Calculations on In6TeO12 in R-3 (temperature: 900, bands: hse06, carriers: electrons, doping: 19) with perturbation theory (r²SCAN) yield an electronic relative permittivity εel provided to AMSET of 4.3.